First-principles data

1. P6$_3$/mcm Zr$_5$Al$_3$C(10$\bar{1}$0) deposited on P4/nmm SnO(001): r²SCAN+rVV10 shortest distance across the interface 2.89 angstrom, interface dipole potential step ΔV 0.472 eV
2. Pnma PtSi(101) deposited on Pm$\bar{3}$m LaAlO$_3$(110): r²SCAN+rVV10 shortest distance across the interface 1.70 angstrom, interface dipole potential step ΔV 1.37 eV
3. Fm$\bar{3}$m Cu(111) deposited on P6$_3$/m Si$_3$N$_4$(10$\bar{1}$0), lattice match 2: r²SCAN+rVV10 shortest distance across the interface 1.99 angstrom, interface dipole potential step ΔV -0.574 eV
4. P6$_3$/mmc Zr(0001) deposited on Fd$\bar{3}$m C(110), lattice match 4: r²SCAN+rVV10 shortest distance across the interface 2.14 angstrom
5. Fm$\bar{3}$m TaC(100) deposited on P2/c ScTaO$_4$(010): r²SCAN+rVV10 shortest distance across the interface 2.18 angstrom, interface dipole potential step ΔV 0.467 eV
6. Fm$\bar{3}$m Pt(110) deposited on Pnnm InS(100): r²SCAN+rVV10 shortest distance across the interface 2.30 angstrom, interface dipole potential step ΔV -0.265 eV
7. R$\bar{3}$m PdCoO$_2$(01$\bar{1}$2) deposited on Fm$\bar{3}$m CaO(100), lattice match 2: r²SCAN+rVV10 shortest distance across the interface 2.06 angstrom, interface dipole potential step ΔV 1.54 eV
8. R$\bar{3}$m Bi(01$\bar{1}$5) deposited on I4/mmm Ba$_2$ZrS$_4$(101): r²SCAN+rVV10 shortest distance across the interface 2.62 angstrom, interface dipole potential step ΔV 0.379 eV
9. Fm$\bar{3}$m ErAs(100) deposited on F$\bar{4}$3m CdSe(100): r²SCAN+rVV10 shortest distance across the interface 2.65 angstrom, interface dipole potential step ΔV -0.409 eV
10. Pnma MoO$_3$(100) deposited on Fd$\bar{3}$m Si(100), lattice match 2: r²SCAN+rVV10 shortest distance across the interface 1.72 angstrom, interface dipole potential step ΔV 1.44 eV
11. Fm$\bar{3}$m VN(100) deposited on P4/nmm AgLaOS(001): r²SCAN+rVV10 shortest distance across the interface 2.26 angstrom
12. Pnma IrSi(101) deposited on I4$_1$/amd BaCu$_2$O$_2$(112): r²SCAN+rVV10 shortest distance across the interface 1.66 angstrom, interface dipole potential step ΔV 2.03 eV